RbMn₃CrS₄ (#3)
functional: r2SCAN
mass density: 3.14 g/cc
energy relative to the most stable decomposition products: 39 meV per atom
cohesive energy: 3.95 eV atom⁻¹

Hf3TiO8 (Fmm2)
functional: r2SCANh
calculated E_g (direct): 4.99 eV
mass density: 9.09 g/cc
energy relative to the most stable decomposition products: 36 meV per atom